DFT-PBEsol gives Ti$_{2}$Ga$_{2}$SnGe (P4mm) (-1.2% biaxial strain in the (001) plane) a V/N of 17.3 Å³ per atom. DFT-PBEsol gives Mg$_{5}$Cu$_{2}$O$_{7}$ (C2/m) a formation enthalpy of -2.10 eV per atom. MACE-MPA-0 (machine-learned potential) gives Hf$_{2}$Zr$_{3}$Se$_{10}$ (R$\bar{3}$m) a single-crystal elastic constant C44 of 21.60 GPa, a Poisson's ratio (Voigt–Reuss–Hill average) of 0.281, a v$_{L}$ (polycrystal) of 4.457 km s⁻¹, a polycrystalline transverse sound velocity of 2.461 km s⁻¹ and a Θ$_{D}$ (elastic) of 291.2 K. PET-MAD-S 1.6 (machine-learned potential) predicts that Sn4GeC3 (P-43m) has an isotropic shear modulus μ (Hill approximation) of 51.78 GPa, a VRH-averaged elastic modulus E of 132.5 GPa, a single-crystal elastic constant C11 of 147.8 GPa, a single-crystal elastic constant C12 of 76.70 GPa, a single-crystal elastic constant C44 of 66.62 GPa and a Poisson's ratio (Voigt–Reuss–Hill average) of 0.280.